First-principles data

Task: estimate the r²SCAN+rVV10 result for hexafluorobutadiene adsorbed on 4H-SiC(0001), with one OH on each top Si atom (adsorbed as the whole molecule, 1.02 per square nanometre) (remark: an idealized termination).
Answer: shortest nonbonded distance from adsorbate F to surface H 2.31 Å

Q: What does HSE06 ΔSCF on r²SCAN geometries give for an O atom (neighbours Ga at 1.81 Å (which has 4 O), In at 2.14 Å (6 O), In at 2.16 Å (4 O); 2.74 Å from the defect) at an O vacancy holding two H (charge 0; as two H on metals; the missing O was bonded to 2 In, 1 Ga and 1 Zn; nearest metals Zn at 1.9 Å, Ga at 2.1 Å, In at 2.5 Å, In at 3.1 Å and In at 3.6 Å) in amorphous In-Ga-Zn-O (In:Ga:Zn = 3:2:1) (remark: not checked against measurements; a learned potential made the glass)?
A: The core-level O 1s binding-energy shift (relative to its element's mean in the defect-free film) is -0.53 eV.

Task: estimate the HSE06+rVV10 on r²SCAN+rVV10 geometries result for one Ni adatom on defective free-standing monolayer 1T-PtSe$_2$ (one Pt vacancy) (remark: not checked against measurements; a much deeper state that heals the lattice may be missing; a lower state that displaces an atom of the sheet isn't counted).
Answer: barrier to pass through the sheet from its deepest site 1.34 eV

Q: What does r²SCAN+rVV10 give for the reaction [C6H17N2Si]* + Mo(NMe2)4 → NMe2* + [C6H17N2Si]Mo(NMe2)3* (Mo(NMe2)4 = tetrakis(dimethylamido)molybdenum) at a full inhibitor layer of bis(dimethylamino)dimethylsilane (bound by SiMe2(NMe2)2 → SiC6H17N2* + ½ H2; 2.0 per nm²) on clean molybdenum (110) surface (1.54 nm² supercell) (remark: not checked against measurements; a structure isn't fully relaxed; from a constrained structure, not a true saddle)?
A: The transition-state energy (relative to the separated reactants) is 3.07 eV and the activation barrier (from the adsorbed state) is 3.62 eV.

Q: What does r²SCAN on r²SCAN+rVV10 geometries give for a surface Zn atom (bonded to 4 O; 1.3 Å below the adsorbate-free surface's top heavy atom; one of 3 alike) beside the adsorbed product of the step OH* + EtSH → SEt* + H2O on hydroxylated w-ZnO(0001) with a bridging OH coverage of 5.6 nm⁻² (surface coverage 0.92 nm⁻²) (remark: the slab has an unscreened polarization field; the product may have lower forms)?
A: The Bader charge of Zn (ground state) is 1.28 e and the Bader charge of Zn (with the core hole, counting its charge) is 1.84 e.

Task: estimate the optB88-vdW//r²SCAN+rVV10 result for the reaction [C4H12NSi]* + Ru(PhEt)(Et-chd) → [C4H12NSi]Ru(PhEt)* + Et-chd (Ru(PhEt)(Et-chd) = (1-ethyl-1,4-cyclohexadiene)(ethylbenzene)ruthenium) at a full inhibitor layer of bis(dimethylamino)dimethylsilane (bound by SiMe2(NMe2)2 + H* → SiC4H12N* + C2H7N; 2.1 per nm²), less one molecule per cell, on amorphous SiO2 with 4.1 OH per nm² (1.45 nm² cell) (remark: not checked against measurements; a spectator ligand has slipped on or left its metal; from a constrained structure, not a true saddle; one patch of a glass that a learned potential made; the reference layer relaxed to a lower form; the slab has a lower form; the true top may be higher).
Answer: transition-state energy (relative to the separated reactants) 2.21 eV and activation barrier (from the adsorbed state) 3.64 eV

Task: estimate the r²SCAN-D4/SMD//B3LYP-D4 result for the aqueous oxidation of the Si-Sb bond of SiH2(OH)-SbH2 (a cluster model of antimony-doped silicon) by peracetic acid (3 additional explicit water molecules, 1 M etchant, stepwise oxidation) (remark: this method missed its lab check; B3LYP-D4 and ωB97M-V disagree, so the saddle may be misplaced).
Answer: Gibbs energy barrier at 25 °C (largest rise from the reactants or any minimum reached first) 83.5 kJ/mol and log10 of the Eyring rate per bond in s⁻¹ (25 °C, 1 mol/L of etchant) -1.8

Task: estimate the DFT (r2SCAN) result for O at the Ir(111)/TaN(0001) coincidence interface with Ta-terminated WC-type TaN (areal solute density 1/1.02 nm⁻², commensurate 16:13 surface cells, θ = 13.9°, ε(TaN) = 2.7%, 2.7%) (remark: this method missed its lab check; an idealized interface, with no sites tried inside the TaN; the host has moments that may be an artifact; the conductor would break within itself first).
Answer: Rice-Wang change in the work of separation per solute atom (negative if embrittling) (solute on the Ir fracture surface) 0.79 eV and change in the work of separation per area (solute on the Ir fracture surface) 0.12 J/m²